First-principles data

DFT-PBEsol run on monoclinic CaAl₂O₄ (P2₁/m, no. 11), Rh_Ca, site fraction 1/4 finished: substitution energy = 8.20 eV